DFT results

Compound & Space group & System & Functional & Remark & Result \\
\hline
Li1 N1 O1 Zr1 & #187 & - & PBEsol & - & bulk modulus 168 GPa \\
Hf2 N3 Y1 & #164 & - & r2SCAN+D3(BJ)-ATM & - & formation energy -2.01 eV/atom \\
Cs2 I6 Po1 & #87 & (001) in-plane biaxial strain of +4.5% & r2SCAN & - & theoretical smallest direct gap 2.098 eV \\
ordered AlAs$_{0.25}$Sb$_{0.75}$ & #121 & - & r2SCAN & - & mean electron effective mass 0.24 m_e \\
Al2 As3 Ga1 & #146 & - & r2SCAN & - & formation energy -0.57 eV/atom \\
C2 Ca1 Ru2 & #70 & - & HSE06 & - & theoretical band gap 0.00 eV \\
CaNiSn & P4/nmm & - & r2SCAN & - & volume 22.4 Å³/atom \\
Cr1 In1 O2 & #166 & - & PBEsol & - & lowest optical phonon at the zone centre (negative if imaginary) 58.86 cm⁻¹ \\
Ac1 Na2 S4 Y1 & #10 & under 6 GPa pressure & PBEsol & - & lowest optical phonon at the zone centre (negative if imaginary) 57.75 cm⁻¹ \\
Ca4 Ge1 S5 & #79 & using the Ca$_{4}$GeSe$_{5}$ cell parameters & HISS+SOC & - & theoretical band gap 3.89 eV \\
Ag1 Al1 In4 Se8 & #111 & - & PET-OMAD-S (machine-learned potential) & - & lowest optical phonon at the zone centre (negative if imaginary) 36.13 cm⁻¹; mean lattice thermal conductivity at 300 K 1.585 W/(m K); lattice thermal conductivity across the c axis at 300 K 1.937 W/(m K); lattice thermal conductivity along the c axis at 300 K 0.882 W/(m K); mean lattice thermal conductivity at 300 K with a single isotope of each element 1.596 W/(m K) \\
Y3Co2Ga & P4/mmm & - & PBEsol & without LO-TO splitting & highest zone-center phonon frequency 201 cm-1 \\